First-principles data

C₃₀H₂₄CoN₄O₈ (P1̄) by r2SCAN+rVV10 → effective density of valence states at 300 K 6.4e+20 per cm³, distance to the next valence band of its spin 0.05 eV, distance to the valence top of the other spin 0.30 eV
Ba5Sr4 (I4/mmm) by r²SCAN → states at the Fermi level per eV per atom of its element (Ba 5d) 0.87, states at the Fermi level per eV per atom of its element (Sr 4d) 0.70
Br₆Cu₂Np (P2₁/c) by r2SCAN+rVV10 → formation energy -1.1 eV/atom
LaRu₄Sc₅ (P4/mmm) by r²SCAN → colour CIELAB (L*) 74, colour CIELAB (a*) -2, colour CIELAB (b*) 4, colour CIELAB (C*) 5